First-principles data

Task: estimate the HSE result for a Pb-on-Mg substitution (Pb_Mg) in MgLaCuGa2 [#119] (1 in 5).
Answer: average DOS within approximately ±0.4 eV of the Fermi level 0.332 states/eV per atom